First-principles data

[PBEsol] rhombohedral Hg7Se3Te4 in R3m, #160: formation energy = -0.16 eV per atom
[PET-OMat-S (machine-learned potential)] tetragonal Ag2PS4 in I-42m, #121: formation energy = -0.14 eV per atom
[r²SCAN] zinc-blende CdSe in F-43m, #216 (remark: doubtful: it includes the strain energy of another functional's geometry): formation energy = -0.75 eV per atom; vs experimental value: CdSe (α (hexagonal), P63mc): formation enthalpy -136 kJ/mol (298 K)
[r²SCAN] Ca3ZnAl3In2 in P-62m: formation energy = -0.37 eV per atom
[MS1] orthorhombic Ta3Nb5Pt2 in Amm2, #38: formation energy = -0.25 eV per atom
[optB88-vdW] trigonal Sn4SiGe3 in P3m1, #156: formation energy = 0.06 eV per atom
[r²SCAN] tetragonal TiAgAu in I4mm, #107: formation energy = -0.24 eV per atom
[r²SCAN+rVV10] tetragonal MgZn4Se5 in I-4m2, #119: formation energy = -0.94 eV per atom
[LDA] orthorhombic Ba2ZnO3 in Pnma, #62 (remark: doubtful: it includes the strain energy of another functional's geometry): formation energy = -2.65 eV per atom
[PBEsol] RhPTe in P213: formation energy = -0.59 eV per atom
[SevenNet-l3i5 (machine-learned potential)] monoclinic In3Al2Ga2SbAs6 in Cm, #8: formation energy = -0.30 eV per atom
[WC] hexagonal MgCdI2 in P63/mmc, #194 (remark: doubtful: it includes the strain energy of another functional's geometry): formation energy = -0.72 eV per atom
[HSE06] LiBaSrCuO4 in Pmmm: formation energy = -1.87 eV per atom
[BEEF-vdW] trigonal Mg3Pd4In2 in P-3m1, #164: formation energy = -0.58 eV per atom
[r²SCAN+rVV10] cubic AgNi4Sn in F-43m, #216: formation energy = 0.09 eV per atom
[r²SCAN] MgLu2Zn in Fm-3m: formation energy = -0.17 eV per atom
[HSE06] rhombohedral Sr3VPO8 in R3m, #160: formation energy = -2.98 eV per atom
[rVV10] tetragonal CdHg2Zn2Se5 in I-4m2, #119: formation energy = -0.42 eV per atom
[MS0] orthorhombic Sc4As3S in Cmmm, #65 (remark: doubtful: it includes the strain energy of another functional's geometry): formation energy = -1.63 eV per atom
[MACE-MPA-0 (machine-learned potential)] tetragonal Cs2RuBrCl5 in I4mm, #107: formation energy = -1.36 eV per atom
[PET-OMAD-S (machine-learned potential)] CaPbC4N4S4 in C2: formation energy = -0.16 eV per atom
[HSE06] hexagonal La2Cu2GeGa in P-6m2, #187 (remark: doubtful: it includes the strain energy of another functional's geometry): formation energy = -0.61 eV per atom
[r²SCAN] tetragonal Na2TlPS4 in I-42m, #121: formation energy = -0.88 eV per atom
[MS0] trigonal Ti2C in R-3m, #166: formation energy = -0.66 eV per atom